crystal; symmetry; functional; result
Mn12P23N; P1; r2SCAN; formation energy -0.36 eV atom⁻¹
monoclinic ZnBe4Se5; P2_1; r2SCAN+rVV10; "smallest splitting between the lowest and next conduction bands near the conduction band minimum 0.16 eV; effective electron mass mn* in the direction of lowest mass 0.40 m0; effective electron mass mn* in the direction of largest mass 1.12 m0; abs(Ec↑ − Ec↓) 0.00 eV; energy separation to the next conduction band at the CBM 0.24 eV; minimum splitting between the top two valence bands near the VBM 0.00 eV"